Simulation summary

HSE06 on r2SCAN geometries predicts that an O atom (bonded to 3 In and 1 Zn; 3.69 Å from the defect) at interstitial H (charge -1; as a hydroxyl; nearest metals Zn at 2.4 Å, Zn at 2.6 Å, Zn at 2.7 Å, Zn at 2.7 Å and Zn at 2.9 Å) in amorphous In-Zn oxide (In:Zn = 1:1) (remark: such values missed their lab check; a learned potential made the glass; it may ionize in a larger cell; metals trap two of the electrons, and in HSE06 such forms are almost never as stable as charge +1; includes a lasting rearrangement of the glass) has a ¹⁷O quadrupole coupling C_Q (eQV_zz/h) of 2.80 MHz.

r2SCAN+rVV10 gives a free-standing (110) film of 8 cation layers cut from monoclinic (P21/c) Hf0.5Zr0.5O2 (Hf and Zr in alternate planes, at -3% biaxial strain, bare) (remark: not checked against measurements) an out-of-plane distance between metal-ion layers 7 and 8, numbered from the termination with the higher vacuum level of 1.360 Å.

DFT-PBEsol gives the Σ19 (116)[1-10] symmetric tilt grain boundary in rock-salt TiN (remark: not checked against measurements) a σ_GB (grain boundary energy) of 2.638 J/m2.

LAK gives V_O in TiN(001)/m-HfO₂(010)/TiN(001) with 7.5 additional O/nm² (2.1 Å from the electrode's outer plane at interface 2, at a site bonded to 2 Hf + 1 Ti, 9.4×10¹³ per cm²) (remark: one site in one model; includes a wider rearrangement of the stack; not checked against measurements) a formation energy at the metal gate Fermi level, chemical potential from O₂ molecules of 2.87 eV, a scavenging energy to move this site's O into the electrode (negative if favourable), on an inner site of the electrode's N, which is pushed towards the interface or into it of 2.30 eV, a reaction energy for O scavenging from this site by an existing N vacancy in the electrode (negative = exothermic) of -2.31 eV and a segregation energy of this site's O to the nearer interface (negative = segregation favored) of 0.62 eV.

r2SCAN-D4//ωB97X-D3(BJ) gives the electron-attachment-induced cleavage of vapor-phase PbS₂ into neutral PbS and the atomic sulfur anion (remark: not checked against measurements) a 0 K thermochemical limit for the reaction of -0.21 eV.

DFT (r2SCAN) gives the F_O defect in a-In-Ga-Zn-O with a cation ratio of In:Ga:Zn = 1:3:2 (charge -1, as a fluoride ion, with two electrons trapped near it, with F bonded to Ga at 1.83 Å, Zn at 2.09 Å) (remark: a learned potential made the glass) a harmonic wavenumber of the highest localised defect vibration (host immobilised) of 502 cm-1 and a net Bader charge of that fluorine atom of -0.79 e.

DFT-PBEsol predicts that the Σ27 (115)[1-10] symmetric tilt grain boundary in rock-salt HfN (remark: not checked against measurements) has a σ_GB (grain boundary energy) of 2.155 J/m2.

a collision-limit estimate on CCSD(T)//PBE0-D3(BJ) gives the gas-phase reaction V(nPr)Cl3 → VCl3 + nPr (remark: not checked against measurements; the program warned about an electronic state) a log10 of the upper limit to the high-pressure-limit rate constant (s⁻¹) at 200 °C of -2.7, a log10 of the upper limit to the high-pressure-limit rate constant (s⁻¹) at 300 °C of 1.2 and a log10 of the upper limit to the high-pressure-limit rate constant (s⁻¹) at 400 °C of 3.9.

HISS predicts that one extra H2O molecule (intact or dissociated into two OH groups) in low-density a-InGaZnO₄ (5.24 g/cm³) (at a site beside a void where it rests at charge 0 as two hydroxyls, with O bonded to Zn at 1.99 Å, Zn at 2.04 Å, In at 2.25 Å, and O bonded to Zn at 2.02 Å, In at 2.18 Å) (remark: a learned potential made the glass; not checked against measurements, and a related check on crystals missed; one site in one model) has a relative energy of the two-OH form (intact molecule taken as zero) of -0.12 eV.

ωB97X-D3(BJ) gives gaseous HfCl3(NHMe)⁺ (doublet, cation of: trichloro(methylamido)hafnium) a ZPE of 1.521 eV.

r2SCAN+rVV10//rev-vdW-DF2 predicts that the elementary step SiHF₃* + * → SiF₃* + H* on Rh(111) (remark: the same calculation in rev-vdW-DF2 missed its lab check; it probably has a faster way to split; no saddle was found on the path; the slab's lower magnetic state isn't used) has a barrier along the proposed path, relative to the adsorbed reactant of 0.05 eV and a barrier along the proposed path, relative to the gas-phase reactant of -0.29 eV.

r2SCAN+rVV10 gives lanthanum and tantalum co-doped tetragonal-phase ZrO₂ (P42/nmc), at 12.5% and 12.5% of cation sites, respectively (stress-free, one quasi-random Zr24La4Ta4O64 cell) (remark: not checked against measurements) a smallest of the three pseudocubic lattice parameters of 5.162 Å, a b_pc (a_pc ≤ b_pc ≤ c_pc) of 5.171 Å and a largest pseudocubic lattice parameter of 5.237 Å.

r2SCAN+rVV10 gives Au_3/1T-HfS₂ (monolayer) (lowest form found, unreacted with the surface) (remark: this method missed its lab check) an E/atom above the bulk metal of 1.58 eV and an E_bind per atom, free-atom reference (positive = stable) of 2.24 eV.

HISS predicts that S on O's site in MgO (space group Fm-3m) (net spin 1 μB at charge +1 and 0 μB at charge 0) (remark: such values missed their lab check) has a lattice relaxation energy in charge state +1, starting from the relaxed structure of charge state 0 of 1.03 eV, a Huang–Rhys factor for lattice relaxation after the charge-state change 0 → +1, evaluated in charge state +1 of 16, an effective harmonic phonon energy of the q = +1 potential energy curve in the +1/0 configuration coordinate diagram of 55 meV, a lattice relaxation energy in charge state 0, starting from the relaxed structure of charge state +1 of 1.16 eV, a Huang–Rhys factor for lattice relaxation after the charge-state change +1 → 0, evaluated in charge state 0 of 17 and an effective harmonic phonon energy of the q = 0 potential energy curve in the +1/0 configuration coordinate diagram of 60 meV.

transition-state theory on HSE06-D3(BJ)//r2SCAN+rVV10 gives the reaction [C5H7O2]* + RuCp2 → C5H5* + [C5H7O2]Ru(C5H5) (RuCp2 = bis(cyclopentadienyl)ruthenium) at a full inhibitor layer of acetylacetone (enol) (bound by Hacac + NH2* → C5H7O2* + NH3; 3.4 per nm²) on amorphous Si3N4 with 4.3 NH2 and 4.3 NH per nm² (1.16 nm² cell, gas at 10 Pa) (remark: not checked against measurements; from a constrained structure, not a true saddle; its edge-sharing tetrahedra may be unusually reactive; one patch of a glass that a learned potential made; the slab has a lower form; with estimated vibrations) a log10[k(250 °C)/s⁻¹] for the adsorbed precursor state reacting of -59.8.

PBE0-D3(BJ) gives gaseous OCHNCO a d_min(C-O) of 1.150 Å, a longest carbon-oxygen bond length of 1.19 Å, a d_min(C-N) of 1.220 Å, a longest carbon-nitrogen bond length of 1.40 Å and a carbon-hydrogen bond length of 1.10 Å.